Calculated properties

At the DFT (r2SCAN) level, FeCo₆Ni₅(001) surface (space group Immm) (15.5 Å film) shows a WF of 4.57 eV. According to DFT (r2SCAN), a film with its surfaces parallel to the (101) planes of Ta₅Nb₂ (about 10 Å thick ({710} on the underlying cubic axes), with Ti for the outermost Ta) has a WF of 3.50 eV. According to BEEF-vdW, V₂FeGa(110) surface (space group Ama2) (9.3 Å film) has a WF of 4.49 eV. At the hybrid DFT (HSE06) level, the (001) surface of Mn4CuS8 (space group F-43m) (4.6 Å film) (remark: not the ground state) shows a WF of 5.88 eV.